First-principles data

Formula & Case & Functional & Remark & Integrated IR absorption intensity per cell, polarised along the surface normal [km/mol] \\
\hline
OH-terminated α-cristobalite SiO$_2$(101) with 4.9 single Si-OH groups per nm² & band of the O-H stretch of weakly hydrogen-bonded OH bonded to Si (the higher in wavenumber of 2 such; one mode per cell) at the reacting site after the step O-H* + MoCl5 → O-MoCl4* + HCl, lateral cell size 1.6 nm² & rev-vdW-DF2 & not checked against measurements; the product may have lower forms & 5.0 \\